First-principles data

Gd2W2MoO12 [No. 19] by HSE06 (remark: without LO-TO splitting) -> ω_max(Γ) 1028 cm⁻¹
ZnZr4N6 [No. 12], (131) face by PBEsol -> surface energy per unit area 1.15 J m-2